r²SCAN gives Ag3In (I4/mmm) an elastic constant C11 of 102 GPa, an elastic constant C12 of 85.4 GPa, an elastic constant C13 of 88.7 GPa, an elastic constant C33 of 99.1 GPa, an elastic constant C44 of 41.3 GPa and an elastic constant C66 of 40.2 GPa.

r²SCAN gives CsCl-type cobalt monoaluminide an elastic constant C11 of 323 GPa, an elastic constant C12 of 104 GPa and an elastic constant C44 of 159 GPa.

r²SCAN gives Ag2InMg4 (R-3m) an elastic constant C11 of 91.6 GPa, an elastic constant C12 of 48.6 GPa, an elastic constant C13 of 28.7 GPa, an elastic constant C33 of 72.5 GPa, an elastic constant C44 of 18.1 GPa and an elastic constant C14 of -10.8 GPa.

r²SCAN gives Mo5Pt3 (Cmmm) an elastic constant C11 of 379 GPa, an elastic constant C12 of 231 GPa, an elastic constant C13 of 261 GPa, an elastic constant C22 of 398 GPa, an elastic constant C23 of 221 GPa and an elastic constant C33 of 390 GPa.